Simulation summary

Within LAK on r2SCAN geometries, a Ga atom (bonded to 4 O at 1.83 to 1.93 Å) (the higher in coupling of 2 such) in amorphous InGaZnO₄ (quenched sample no. 3, free of defects) (remark: such values missed their lab check; a learned potential made the glass) is found to have a quadrupole coupling C_Q of ⁷¹Ga of 16.5 MHz.